{"compound": "gas-phase reaction GeH3(OMe) → GeH3 + OMe", "method": "ωB97M-V//PBE0-D3(BJ)", "remark": "not checked against measurements", "bond dissociation energy at 298 K (as an enthalpy) [kJ mol⁻¹]": 353.7, "reaction Gibbs free energy at 298 K and 1 bar [kJ mol⁻¹]": 307, "reaction Gibbs free energy at 500 K and 1 bar [kJ mol⁻¹]": 275, "reaction Gibbs free energy at 700 K and 1 bar [kJ mol⁻¹]": 244}
{"compound": "wz-AlN containing Mg and Zr at overall cation-site fractions of 12.5% and 12.5%, with both dopants limited to every other (0001) cation layer", "system": "unstrained Al₃₆Mg₆Zr₆N₄₈ supercell", "method": "r2SCAN+rVV10", "effective coordination of N atoms": 3.9, "d_mean(N), bond length [Å]": 1.931}
{"compound": "the reaction CH3C* → CH2C* + H* on Si-terminated MnP-type RhSi(011) (axes b < a < c)", "method": "RPBE//rev-vdW-DF2", "reaction barrier measured from the adsorbed reactant [eV]": 0.75}
{"compound": "Ru(0001) with one atom added on the surface", "system": "reaction Ru* + 3 CO(g) → Ru(CO)3(g) at the added Ru atom (originally bonded to 3 Ru), lateral cell area of 1.57 nm²", "method": "RPBE//r2SCAN+rVV10", "remark": "not checked against measurements; its electronic state is in doubt", "net reaction energy per atom removed [eV]": -1.94}
{"compound": "the second transition state in the aqueous cleavage of the Si-O bond of SiF3-OSi(OH)2F (a cluster model of SiO2) by OH⁻", "system": "3 further explicit waters, etchant at 1 mol/L, associative path; at this point: 2 H transfers", "method": "B3LYP-D4/C-PCM", "Si–O distance to the leaving group [Å]": 1.643, "magnitude of the imaginary vibrational frequency [cm⁻¹]": 780}
{"compound": "hydroxylated ZnO (wurtzite) (0001), 5.6 bridging OH/nm^2", "system": "reaction O-H* + Sn(tBu)(NMe2)3 → O-Sn(tBu)(NMe2)2* + HNMe2 (first ligand exchange), 1.08 nm² slab cell", "method": "r2SCAN+rVV10", "remark": "not checked against measurements; the polar slab has an unscreened field", "adsorption energy before reaction (negative if bound) [eV]": -2.03, "overall reaction energy, from separated reactants to separated products [eV]": -2.05, "reaction energy at the most stable site found, from separated reactants to separated products [eV]": -2.23, "product-complex energy relative to the separated reactants (products adsorbed, not yet desorbed) [eV]": -2.45, "desorption energy of the gaseous product [eV]": 0.40}
{"compound": "aqueous cleavage of the Si-F bond of Si(OSiH3)3-F (a cluster model of fluorinated SiO2) by OH⁻", "system": "with 3 extra explicit water molecules and 1 M etchant, via an associative route", "method": "r2SCAN-D4/SMD//B3LYP-D4", "remark": "this method missed its lab check; no saddle was found, so a constrained structure stands in for it", "relative Gibbs energy of TS1 (Si-O formation, 25 °C, separated reactants taken as zero) [kJ mol⁻¹]": 40.4}
{"compound": "low-density non-crystalline InGaZnO₄ (mass density 4.75 g/cm³)", "system": "O atom (bonded to 2 In and 1 Ga; 3.81 Å from the defect) at an O vacancy holding one H (charge +1; as H on metal; the missing O was bonded to 1 Ga and 2 Zn; nearest metals Ga at 1.8 Å, Zn at 2.1 Å, Zn at 2.8 Å, In at 3.1 Å and Ga at 3.7 Å)", "method": "r2SCAN", "remark": "not checked against measurements; a learned potential made the glass; without the cell's charged background, about 0.2 eV higher per unit of positive charge; with the core hole its sign may differ", "initial-state O 1s core-level binding energy shift relative to the O average in the defect-free film [eV]": 0.34, "O 1s binding energy shift in the initial-state approximation, relative to the same atom without the defect [eV]": 0.08}
{"compound": "reaction Ni(CH2CHCH2)(Cp)* → Ni(CH2CHCH)(Cp)* + H* on Al/Ni-terminated NiAl(110)", "method": "harmonic transition-state theory on rev-vdW-DF2", "remark": "this method missed its lab check on barriers", "log10(k_f/s⁻¹) at 200 °C": 3.6, "log10(k_f/s⁻¹) at 300 °C": 5.1, "log10(k_f/s⁻¹) at 400 °C": 6.1, "base-10 logarithm of the per-site reverse rate constant in s⁻¹ at 300 °C and unit coverages": -2.8, "log10 of the reactive sticking probability at 300 °C": -6.7}
{"compound": "MoCl3 adsorbed on Mo/N-terminated β-Mo2N(001)", "method": "detailed balance with unit sticking on optB88-vdW//rev-vdW-DF2", "remark": "the same calculation in rev-vdW-DF2 missed its lab check on binding energies; some starts fell apart, so it may be short-lived", "log10 k_des (s⁻¹) at 200 °C": -36.8, "log10 k_des (s⁻¹) at 300 °C": -27.2, "log10 k_des (s⁻¹) at 400 °C": -20.5}
{"compound": "gaseous SbH2(NMe2)", "system": "name: (dimethylamido)dihydridoantimony", "method": "PBE0-D3(BJ)//ωB97X-D3(BJ)", "remark": "not checked against measurements", "vertical ionization potential [eV]": 8.16, "IE_ad [eV]": 7.43}
{"compound": "gas-phase complex of Mo(CO)₅ with C₆H₅OH prior to their reaction to form MoH(OC₆H₅)(CO)₅", "system": "singlet; second reactant: a molecular model of a phenolic hydroxyl; surface modeled: an oxidised carbon mask, or a resist", "method": "ωB97X-D3(BJ)", "distance between the H and O atoms whose bond is broken in the reaction [Å]": 0.97, "MBO(H–O) for the bond broken during the reaction": 0.95, "Mo–H distance (bond formed in the reaction) [Å]": 4.65, "Mayer bond order of the Mo–H bond formed in the reaction": 0.00, "Mo–O distance (bond formed in the reaction) [Å]": 3.98, "Mayer bond order of the Mo–O bond formed in the reaction": 0.00}
{"compound": "the reaction SiH2OH* → SiH2* + OH* on Mo(111)", "method": "RPBE//rev-vdW-DF2", "reaction barrier measured from the adsorbed reactant [eV]": 0.50}
{"compound": "sublimation of 1/2 mol of solid In₂I₆ to give 1 mol of gaseous InI₃", "system": "molecular crystal, space group P21/c, Z = 2 in the primitive cell, hypothetical structure based on the Ga analogue", "method": "r2SCAN-D4//rev-vdW-DF2", "remark": "the same calculation in rev-vdW-DF2 missed its lab check on differences between like compounds; the real compound may be bridged, and far less volatile", "energy of sublimation in the static-lattice approximation [kJ mol⁻¹]": 101.7, "molar sublimation enthalpy Δ_subH_m(298 K) [kJ mol⁻¹]": 96.8}
{"compound": "bare Ag(111)", "system": "ordered monolayer of the phosphonic acid C12H27O3P (R-PO(OH)2 → RPO3H* + ½ H2, R = dodecyl)", "method": "BEEF-vdW on rev-vdW-DF2 geometries", "remark": "this kind of calculation missed its lab check", "surface coverage that minimizes the energy per molecule (out of 3.47, 3.97 and 4.63) [molecules/nm²]": 3.47}
{"compound": "Sn", "space_group": "I41/amd", "system": "slip by [001] on (110)", "method": "PBEsol on r2SCAN geometries", "remark": "not checked against measurements", "γ_us (normal relaxation only) [mJ/m²]": 247}
{"compound": "rock salt GaN with Zn on 4.17% of the cation sites and Nb on 2.08% of the cation sites", "system": "stress-free, one quasi-random Ga45Zn2NbN48 cell", "method": "HSE06 on r2SCAN+rVV10 geometries", "remark": "not checked against measurements", "VBM relative to wurtzite, aligned at the anions [eV]": 0.15, "ΔCBM vs. wurtzite, anion alignment [eV]": -1.15}
{"compound": "gaseous tfac", "system": "name: the neutral radical of the trifluoroacetylacetonato ligand", "method": "ωB97X-D3(BJ)", "least positive Hirshfeld partial charge among the fluorine atoms [e]": -0.09, "maximum F partial atomic charge (Hirshfeld) [e]": -0.07, "Hirshfeld spin density on the CH₃ group": -0.01, "lowest Hirshfeld spin population on one C atom that bears no H": -0.01, "highest Hirshfeld spin population on one C atom that bears no H": 0.01, "lowest spin population on an individual oxygen atom from Hirshfeld analysis": 0.19}
{"compound": "wurtzite AlN", "system": "N on the Al site, charge -1, spin 1/2, about Cs symmetry, nucleus: Al with 4 N at 1.85 to 1.92 Å, 2.98 Å from the atom with the most spin, mean of 2 alike", "method": "PBEsol on HSE06 geometries", "remark": "the isotropic part lacks core polarization", "isotropic hyperfine parameter a for ²⁷Al [MHz]": -3.76, "²⁷Al anisotropic hyperfine constant b (A∥ = a + 2b) [MHz]": 0.67}
{"compound": "gas-phase reaction AlMe2Cl(NH3) → AlMe2Cl + NH3", "method": "PBE0-D3(BJ)", "remark": "this method missed its lab check", "bond dissociation energy at 298 K (as an enthalpy) [kJ mol⁻¹]": 114.7, "reaction entropy at a temperature of 298 K and a pressure of 1 bar [J/(mol K)]": 143}
{"compound": "amorphous Ga-Zn oxide (Ga:Zn = 1:5)", "system": "Ga atom (bonded to 4 O; 3.85 Å from the defect) at an O vacancy (charge +2; the missing O was bonded to 1 Ga and 2 Zn; nearest metals Zn at 2.3 Å, Zn at 2.6 Å, Zn at 2.7 Å, Zn at 2.7 Å and Ga at 3.1 Å)", "method": "HSE06 on r2SCAN geometries", "remark": "such values missed their lab check; a learned potential made the glass; includes a lasting rearrangement of the glass", "nuclear quadrupole coupling constant C_Q of ⁷¹Ga [MHz]": 11.5}
{"compound": "amorphous In-Ga-Zn-O (In:Ga:Zn = 10:1:1)", "system": "O atom (neighbours In at 2.09 Å (which has 5 O), In at 2.13 Å (4 O), Zn at 2.17 Å (4 O), In at 2.39 Å (5 O); 1.39 Å from the defect) at an O vacancy (charge +2; the missing O was bonded to 4 In; nearest metals In at 2.1 Å, In at 2.4 Å, In at 2.6 Å, In at 2.6 Å and Zn at 3.4 Å)", "method": "r2SCAN", "remark": "not checked against measurements; a learned potential made the glass; without the cell's charged background, about 0.2 eV higher per unit of positive charge; with the core hole its sign may differ", "initial-state O 1s core-level binding energy shift relative to the O average in the defect-free film [eV]": 1.26, "O 1s binding energy shift in the initial-state approximation, relative to the same atom without the defect [eV]": 1.08}
{"compound": "isolated system of one neutral sodium atom and one neutral tantalum atom", "system": "lowest electronic state found, classical scattering, repulsive part of the potential, vs. center-of-mass energy", "method": "scalar-relativistic r2SCAN", "remark": "not checked against measurements", "diffusion cross-section Q⁽¹⁾ at E = 100 eV [Å²]": 3.60, "diffusion cross-section Q⁽¹⁾ at E = 300 eV [Å²]": 2.08, "diffusion cross-section Q⁽¹⁾ at E = 1000 eV [Å²]": 1.08, "diffusion cross-section Q⁽¹⁾ at E = 3000 eV [Å²]": 0.541}
{"compound": "zb-GaN:Ca,Ta with Ca on 8.33% and Ta on 4.17% of cation sites", "system": "0 GPa, Ga₄₂Ca₄Ta₂N₄₈ quasirandom supercell, single configuration", "method": "r2SCAN+rVV10", "effective coordination of N atoms": 3.8, "d_mean(N), bond length [Å]": 1.958}